Simulation summary

intermetallic Al8Mo3 (space group C2/m), unit cell angle β = 101° by RPBE + defect scattering theory (remark: not checked against measurements; this defect holds the excess only above a site fraction of about 1e-08 at 400 °C; only the initial slope, as a whole at.% may add far less; may not be converged with the cell's size) → residual resistivity per at.% of excess Al (dilute limit, with Al on Mo's site as the compensating defect, at the 4i Mo site) 4230 μΩ cm
tantalum trialuminide (space group I4/mmm), D0_22 structure by r2SCAN + defect scattering theory (remark: not checked against measurements; only the initial slope, as a whole at.% may add far less; spin-orbit coupling would change it) → vacancy resistivity per at.% of Al in excess of stoichiometry, dilute limit, for vacant Ta sites 111 μΩ·cm
scandium trialuminide (space group Pm-3m) by PBEsol + defect scattering theory (remark: not checked against measurements) → vacancy resistivity per at.% of Al in excess of stoichiometry, dilute limit, for vacant Sc sites 17.9 μΩ·cm
intermetallic Al3Hf (space group I4/mmm), D0_22 structure by r2SCAN + defect scattering theory (remark: not checked against measurements; this defect holds the excess only above a site fraction of about 9e-05 at 400 °C) → ρ_0 per at.% excess Al (dilute limit, Al_Hf antisites) 27.0 μΩ·cm
intermetallic Al2Ca (space group Fd-3m) by r2SCAN + defect scattering theory (remark: not checked against measurements) → ρ_0 per at.% excess Al (dilute limit, Al_Ca antisites) 5.82 μΩ·cm
intermetallic Al2La (space group Fd-3m) by r2SCAN + defect scattering theory (remark: not checked against measurements; this defect holds the excess only below a site fraction of about 3e-05 at 400 °C) → vacancy resistivity per at.% of Al in excess of stoichiometry, dilute limit, for vacant La sites 47.9 μΩ·cm